Calculations on ring opening of adsorbed cyclo[C(C)CCHCHCH] to CCHCHCHCC* on Rh(211) with r2SCAN+rVV10//rev-vdW-DF2 (remark: not checked against measurements; the slab's lower magnetic state isn't used) yield a ΔrE for separately adsorbed species of -0.43 eV.

Calculations on the reaction AlCl* + H* → Al* + HCl* on Al/Rh-terminated RhAl(110) with optB88-vdW//rev-vdW-DF2 (remark: this method puts whole depositions too far uphill) yield a ΔrE for separately adsorbed species of 2.27 eV.

Calculations on the reaction Cl* + H* → HCl(g) (recombinative desorption) at neighbouring atoms of two dimers in one row (Si-Cl and Si-H) on Si(001)-2×1 with H background coverage around the reaction site and one Sn surface atom at the nearest like site not bonded to that site (2.36 nm² cell) with RPBE//r2SCAN+rVV10 (remark: not checked against measurements) yield a reaction energy to the separated products of 2.75 eV.

With rev-vdW-DF2, we obtain for CO2* decomposition into CO* and O* on molybdenum (110) precovered with 10.7 CO nm⁻² (1.12 nm² cell) (remark: not checked against measurements) a ΔrE for separately adsorbed species of -1.07 eV.

With ωB97M-V//r2SCAN+rVV10, we obtain for the reaction SiHSiH3(g) + H* → SiH2(SiH3)* (insertion in a surface bond) at a surface Ge atom on H-covered Ge(110) (1.36 nm² cell) (remark: not checked against measurements; a structure isn't fully relaxed) an E(product) − E(separated reactants) of -2.89 eV.

With r2SCAN+rVV10//rev-vdW-DF2, we obtain for SiF4* → SiF3* + F* on the Si-terminated TaSi2(10-12) surface (remark: not checked against measurements) a ΔrE for separately adsorbed species of -0.18 eV.

With optB88-vdW//rev-vdW-DF2, we obtain for the reaction SiCl2I2* → SiClI2* + Cl* on Si-terminated Mo3Si(110) (remark: not checked against measurements) a ΔrE for separately adsorbed species of -0.36 eV.

With r2SCAN+rVV10//rev-vdW-DF2, we obtain for Al–Cp bond cleavage in adsorbed Al(N(CH3)2)(Cp) that leaves both Al(N(CH3)2) and Cp bound to Al/Co-terminated CoAl(110) (remark: this method puts whole depositions too far uphill; the slab's lower magnetic state isn't used) a ΔrE for separately adsorbed species of 0.12 eV.

With optB88-vdW//rev-vdW-DF2, we obtain for the reaction iPr-dad* → CH3CH(CH3)NCHCH* + CH3CH(CH3)N* on Si-terminated NiSi2(111) (iPr-dad: 1,4-diisopropyl-1,4-diazabutadiene) (remark: not checked against measurements) a ΔrE for separately adsorbed species of 0.35 eV.

With r2SCAN+rVV10, we obtain for the reaction Hf(NO3)4 → HfN4O11* + O* (in which further bonds part too) on Ru(0001) (clean surface) (1.01 nm² cell) (remark: not checked against measurements; other bonds change too) a ΔE, separated reactants → adsorbed products of -7.15 eV.

With HSE06-D3(BJ)//r2SCAN+rVV10, we obtain for the reaction O-H* + HfCp(NMe2)3 → O-Hf(C5H5)(NMe2)2* + HNMe2 (HfCp(NMe2)3 = (cyclopentadienyl)tris(dimethylamido)hafnium) at a full inhibitor layer of 1,2,4-triazole (bound by triazole + OH* → C2H2N3* + H2O; 3.4 per nm²) on amorphous SiO2 surface with an OH density of 4.1 nm⁻² (1.45 nm² cell) (remark: not checked against measurements; one patch of a glass that a learned potential made; the slab has a lower form) a reaction energy from the separated reactants to the separated products of -0.05 eV.

Calculations on the reaction SiCl3* → SiCl2* + Cl* on Si-terminated IrSi(011) (axes b < a < c) with rev-vdW-DF2 (remark: not checked against measurements) yield a ΔrE for separately adsorbed species of -0.67 eV.

With ωB97M-V//r2SCAN+rVV10, we obtain for the reaction N-H* + HfBr4 → N-HfBr3* + HBr (first ligand exchange) on β-Si3N4(0001) substrate with reactive-site densities of 6.0 NH2/nm² and 6.0 NH/nm² (1.50 nm² cell) (remark: not checked against measurements) a reaction energy from separated reactants to separated products of -0.31 eV, an energy change from the separated reactants to the separated products, at the energetically preferred site found of -1.03 eV, an energy of reaction from isolated reactants to adsorbed products, before any product desorbs of -0.86 eV and a desorption energy of the gas-phase product of 0.55 eV.

With ωB97M-V//r2SCAN+rVV10, we obtain for the reaction Si-H* + SiH3Cl → Si-Cl* + SiH4 on H/Si(100)-(2×1) at one H per dimer atom (1.18 nm² cell) (remark: not checked against measurements) a ΔE, separated reactants → adsorbed products of -0.25 eV, a reaction energy from the separated reactants to the separated products of -0.06 eV and an E_des of the gaseous product of 0.19 eV.

With r2SCAN+rVV10//rev-vdW-DF2, we obtain for the reaction Pt(cod)* → Pt* + cod* on Si-terminated PtSi(011) (axes b < a < c) (cod: 1,5-cyclooctadiene) (remark: this method puts whole depositions too far uphill) a ΔrE for separately adsorbed species of 0.57 eV.

With rev-vdW-DF2//r2SCAN+rVV10, we obtain for the reaction HfCp(NMe2)3 → C11H22HfN3* + H* (by C-H scission; HfCp(NMe2)3 = (cyclopentadienyl)tris(dimethylamido)hafnium) at a full inhibitor layer of pyridine (bound by pyridine → C5H4N* + ½ H2; 4.7 per nm²), less one molecule per cell, on Cu(111) (clean surface) (1.48 nm² cell) (remark: not checked against measurements; a product has no bond to the surface, and might desorb) a ΔE, separated reactants → adsorbed products of 0.55 eV.